DFT results

When a neutral Ca-on-Au antisite (Ca_{Au}) in tetragonal CaPtAuAl2 [P4/nmm] (30-atom cell, from the pure elements) is calculated with HSE (remark: doubtful: it includes the strain energy of another functional's geometry), the E_f is 1.7 eV.
We ran HSE on a neutral vacant O site (Va_{O}) (site 1 of 4) in monoclinic TiSi3O8 [C2] (24-atom cell, from the pure elements) (remark: doubtful: it includes the strain energy of another functional's geometry) and found that its E_f is 5.5 eV.
We ran r2SCAN+rVV10 on a neutral Li-on-Fe antisite (Li_{Fe}) (site 2 of 2) in monoclinic Li4Fe3CoO8 [C2/m] (32-atom cell, from the pure elements) (remark: doubtful: it includes the strain energy of another functional's geometry) and found that its E_f is -0.5 eV.
When a neutral vacant Ca site (Va_{Ca}) in tetragonal Ca2MgPt7P3 [I-4m2] (26-atom cell, from the pure elements) is calculated with HSE (remark: doubtful: it includes the strain energy of another functional's geometry), the E_f is 4.0 eV.
We ran GGA-PBEsol on a neutral P-on-As antisite (site 2 of 5) in Ga6Al2P3As5 [Pm] (32-atom cell, from the pure elements) and found that its E_f is -0.2 eV.
We ran GGA-PBEsol on a neutral vacant O site (Va_{O}) in hexagonal KCdCO3F [P-6c2] (42-atom cell, from the pure elements) and found that its E_f is 4.1 eV.
When a neutral vacant Ga site (Va_{Ga}) in orthorhombic InGaAl2N4 [Amm2] (32-atom cell, from the pure elements) is calculated with LDA (remark: doubtful: it includes the strain energy of another functional's geometry), the E_f is 7.4 eV.
We ran r2SCAN+rVV10 on a neutral vacant Sn site (Va_{Sn}) (site 1 of 3) in monoclinic ordered Sn0.1875Si0.8125 [Cm] (32-atom cell, Si-rich) (remark: doubtful: it includes the strain energy of another functional's geometry) and found that its E_f is 3.1 eV.
We ran HSE on a neutral Pt vacancy (site 3 of 3) in La2Pt4AlGe3 [P-4m2] (30-atom cell, from the pure elements) (remark: doubtful: it includes the strain energy of another functional's geometry) and found that its E_f is 3.1 eV.
We ran r2SCAN+rVV10 on a neutral Sb self-interstitial (Sb_{i}) in triclinic In5Al3As6Sb2 [P1] (32-atom cell, from the pure elements) (remark: doubtful: it includes the strain energy of another functional's geometry) and found that its E_f is 3.5 eV.
We ran GAM on a neutral Nb vacancy in Ti2NbGe2 [P4/mbm] (40-atom cell, from the pure elements) (remark: doubtful: it includes the strain energy of another functional's geometry) and found that its E_f is 4.3 eV.
We ran GGA-PBEsol on a neutral Ge vacancy (9-fold site) in Hf2TiNi4Ge4 [Immm] (33-atom cell, from the pure elements) and found that its E_f is 2.6 eV.
We ran GGA-PBEsol on a neutral K-on-Cs antisite (K_{Cs}) in cubic Cs2KIrH6 [Fm-3m] (40-atom cell, from the pure elements) and found that its E_f is 0.0 eV.
We ran GGA-PBEsol on a neutral vacant O site (Va_{O}) (site 1 of 3) in orthorhombic ordered Ge0.2Si0.8O2 [F222] (30-atom cell, from the pure elements) (remark: doubtful: two programs disagree under PBEsol) and found that its E_f is 4.3 eV.
When a neutral N self-interstitial (N_{i}) in monoclinic PbC2N2S2 [C2/c] (28-atom cell, from the pure elements) is calculated with GGA-PBEsol, the E_f is 1.9 eV.
When a neutral W vacancy (site 2 of 2) in WIr2Rh [Amm2] (32-atom cell, from the pure elements) is calculated with HSE (remark: doubtful: it includes the strain energy of another functional's geometry), the E_f is 2.7 eV.
When a neutral Cd self-interstitial (Cd_{i}) in monoclinic Mg2CdZn3O6 [Pm] (24-atom cell, from the pure elements) is calculated with HSE (remark: doubtful: it includes the strain energy of another functional's geometry), the E_f is 4.1 eV.
When a neutral Mo-on-Rh antisite in Mo2IrRh [Pmm2] (32-atom cell, from the pure elements) is calculated with r²SCAN, the E_f is 1.6 eV.
When a neutral vacant Mo site (Va_{Mo}) in trigonal Nb4MoCN4 [P3m1] (40-atom cell, from the pure elements) is calculated with PET-OMat-S (machine-learned potential), the E_f is 4.6 eV.
When a neutral Sr self-interstitial (Sr_{i}) in orthorhombic Sr3Pd4Sb4 [Pmmm] (33-atom cell, from the pure elements) is calculated with r2SCAN+SOC (remark: doubtful: it includes the strain energy of another functional's geometry), the E_f is 1.0 eV.
We ran r2SCAN+D3(BJ) on a neutral vacant Se site (Va_{Se}) (site 1 of 6) in trigonal Hf5S2Se6Te2 [P3m1] (45-atom cell, from the pure elements) and found that its E_f is 4.2 eV.
We ran r2SCAN+D3(BJ) on a neutral vacant Al site (Va_{Al}) in trigonal InGaAlAs3 [P3m1] (24-atom cell, from the pure elements) (remark: doubtful: it includes the strain energy of another functional's geometry) and found that its E_f is 4.1 eV.
When a neutral O interstitial in SrAuP [I-4m2] (30-atom cell, from the pure elements) is calculated with SOGGA (remark: doubtful: it includes the strain energy of another functional's geometry), the E_f is -2.8 eV.
When a neutral Ge vacancy (next to 4 Sn) in Sn3Ge5 [P-4m2] (32-atom cell, Sn-rich) is calculated with r²SCAN, the E_f is 1.9 eV.